Simulation summary

We ran r2SCAN+U on Na3NbO4 (Pmn21) and found that its BTE-calculated LTC along the a axis at 300 K using r2SCAN+U is 6.23 W/(m K), its b-axis κL at 300 K from the phonon BTE with r2SCAN+U is 4.55 W/(m K), its r²SCAN+U Boltzmann transport lattice thermal conductivity κ_lat along [001] at 300 K is 6.66 W/(m K), its largest eigenvalue of κ_lat (r2SCAN+U, phonon BTE, T = 300 K) is 6.66 W/(m K), its mean free path at which the normalized cumulative κph reaches 0.5 at 300 K in r²SCAN+U BTE calculations is 28.6 nm and its r2SCAN+U BTE mean phonon thermal conductivity at 300 K neglecting phonon-isotope scattering is 5.82 W/(m K).